Calculated properties

- Ag6AsPSe8 [No. 6]: DFT-r2SCAN enthalpy of formation -0.14 eV/atom
- Ba2Fe2OSe2F2 [No. 139], neutral v_F defect, 36-atom supercell, elemental reference states: optPBE-vdW (remark: doubtful: it includes the strain energy of another functional's geometry) formation enthalpy 5.23 eV
- La2YLuO6 [P21/c]: DFT-PBEsol cell length a 5.810 Å, lattice parameter b 6.010 Å, unit cell dimension c 10.20 Å
- Pt2Au [No. 139], (100) surface, 5.6 Å thick layer: DFT-PBEsol E_surf 1.96 J/m2
- Ti2TaNbSe8 [Cm]: DFT (LDA) (remark: doubtful: it includes the strain energy of another functional's geometry) mixing enthalpy with respect to C2/m TiNbSe4 and C2/m TiTaSe4 -0.628 meV per atom
- Li2NiCuO4 [No. 10]: DFT-r2SCAN cell length a 4.981 Å, lattice parameter b 2.760 Å, unit cell dimension c 5.047 Å
- NbMnAs [No. 189], (10-10) surface, 11.1 Å thick layer: DFT-PBEsol (remark: not the ground state; doubtful) E_surf 2.14 J/m2
- Ca2Pt6Si3 [P31m]: WC average DOS within approximately ±0.4 eV of the Fermi level 0.389 states/eV per atom
- Hg8SeTe7 [Pmm2], Al substituting for Hg (site 1 of 6), 6.25% Al: DFT-r2SCAN cell length a 4.625 Å, lattice parameter b 9.272 Å, unit cell dimension c 12.98 Å, average distance from the dopant site to its 4 nearest neighbors 2.672 Å, volumetric strain based on volume per atom -0.074 %
- SrInGeH [No. 156], Sn_Ge defect, 1 out of 9: DFT-r2SCAN cell length a 4.458 Å, unit cell dimension c 5.175 Å, average distance from the dopant site to its 3 nearest neighbors 2.776 Å, volumetric strain based on volume per atom 1.474 %
- Na2PtS2 [No. 36]: DFT-HSE06 calculated width of the largest electronic gap close to EF 2.253 eV, calculated ε(lowest unoccupied) − ε(highest occupied) 2.253 eV
- PtPd2Ni5Si4 [Pm], As substituting for Si (next to 5 Ni, 2 Pd and 2 Pt), 1 in 8: r2SCAN+SOC average DOS within approximately ±0.4 eV of the Fermi level 0.236 states/eV per atom
- ordered Sn0.4Ge0.2Si0.4 [No. 12]: DFT-r2SCAN calculated VBM–CBM gap 0.00 eV
- BaCaCuAl [No. 160], neutral Ca_Ba defect, 28-atom supercell, elemental reference states: rev-vdW-DF2 (remark: doubtful: it includes the strain energy of another functional's geometry) formation enthalpy 0.02 eV
- ScZr12Al3 [No. 123], neutral v_Al defect (site 2 of 2), periodic cell with 32 atoms: DFT-r2SCAN average DOS within approximately ±0.4 eV of the Fermi level 1.049 states/eV per atom
- HfCoNi4 [F-43m], Cu substituting for Ni, 1 in 16: DFT-HSE06 average DOS within approximately ±0.4 eV of the Fermi level 0.387 states/eV per atom, degree of spin polarisation around EF -20.88 %, total spin moment ms of the cell 11.59 Bohr magnetons, maximum local spin moment 1.919 Bohr magnetons
- Y6As3TeS2 [No. 12], neutral Te_As defect (site 1 of 2), 36-atom supercell, elemental reference states: r2SCAN+SOC (remark: doubtful: it includes the strain energy of another functional's geometry) formation enthalpy 1.29 eV
- Ti5Ni3 [Im-3m]: DFT-r2SCAN enthalpy of formation -0.19 eV/atom
- NbW3Mo2 [No. 74], (110) surface, 6.1 Å thick layer: DFT-HSE06 vacuum work function 3.92 eV
- Be2Ru [No. 194]: DFT-PBEsol average volume per atom 9.4 Å^3/atom
- HfTiZr2Co2Si4 [No. 21]: DFT-PBEsol (remark: doubtful: it relaxed to a cell whose proportions differ from the given one's by over 8%) average volume per atom 15.6 Å^3/atom
- TiHf2TaSe8 [No. 10], vanadium on the Hf site (site 1 of 2), 1 out of 4: PET-OMat-S (machine-learned potential) (remark: doubtful: it includes the strain energy of another functional's geometry) substitutional energy 2.12 eV
- Nb4CoAg2 [Cmmm]: DFT-PBEsol average volume per atom 16.2 Å^3/atom
- TiSn4S10 [No. 164], neutral Ti_i defect, periodic cell with 45 atoms: rVV10 maximum host-atom displacement Δr_max 0.364 Å